Simulation summary

Task: estimate the HSE06 trap levels in a multiphonon trap-assisted tunnelling and Tsu-Esaki device model result for threefold-coordinated F in 3 nm HfO2 on 1.6 nm SiO2 with a +0.2 V dipole.
Answer: log₁₀ of the leakage current density through the gate stack in A/cm² -5.22